BiSbAs2 in R3m, Te substituting for As (next to 3 Sb), 1 in 14 by r2SCAN → electronic density of states near the Fermi level (within about 0.4 eV) 0.263 states/eV per atom
NaLiMn2Cl6 in R3 by r2SCANh → net magnetization 1.00 μB/atom
corundum-type In2O3 in R-3c, Au substituting for In, 25% Au by r2SCAN+D4 → total spin magnetic moment of the cell 2 μB, largest on-site spin moment 0.890 μB
Mg$_5$AgZn$_2$ in I4/mcm by PET-OMat-S (machine-learned potential) → elastic stiffness c44 25.16 GPa, polycrystalline Poisson's ratio ν (Hill average) 0.300
Ni$_3$Au$_2$CuSn$_6$ in P-31m, (10-10) surface plane, 18.3 Å thick by N12 → workfunction 4.18 eV
CaLaNiCu in Amm2 by PBEsol → compression modulus 50 GPa
ScPt$_5$P in P4/mmm by HSE06 → electronic density of states near the Fermi level (within about 0.4 eV) 0.148 states/eV per atom
MoMnGaC in P-3m1 by PBEsol → elastic stiffness c13 164.4 GPa, elastic stiffness c33 316.1 GPa, elastic stiffness c44 123.2 GPa, largest on-site spin moment 2.010 μB, polycrystalline Poisson's ratio ν (Hill average) 0.274, isotropic aggregate V$_P$ 6.322 km s⁻¹
InGaAl2O6 in C2/c, (001) face, 10.4-Å-thick slab by rMS-RPBEl → computed smallest direct gap 2.071 eV
fluorite-type PtAl$_2$, antimony-on-platinum substitution (SbPt), 1/16 substitution by HSE06 → energy of substitution 2.41 eV
delafossite CuAlO$_2$ in R-3m, (11-20) surface plane, 8.5 Å thick by r2SCAN+D3(BJ) → computed energy gap 1.94 eV
V$_2$ZnN in R-3m, (11-20) surface plane, 8.6 Å thick by HSE06 → electronic density of states near the Fermi level (within about 0.2 eV) 0.440 states/eV per atom